Computed values

| Formula | Symmetry | System | Theory | Remark | Result |
|---|---|---|---|---|---|
| GaN | - | lithium on the gallium site next to sulfur on the nitrogen site (Li<sub>Ga</sub>–S<sub>N</sub>), defect charge of -1 | r2SCAN meta-GGA | such values missed their lab check | ΔE<sub>B</sub>(N 1s) relative to the perfect crystal (initial state, mean of 3 atoms 2.4 Å from the defect centre) -1.49 eV |
| wurtzite AlN | P63mc | Ca on Al's site next to a vacancy of N, charge +2 | r2SCAN meta-GGA | such values missed their lab check | initial-state shift in N 1s core-electron binding energy (ΔCEBE) from its perfect-crystal value, for a single atom 5.0 Å from the defect center 1.74 eV |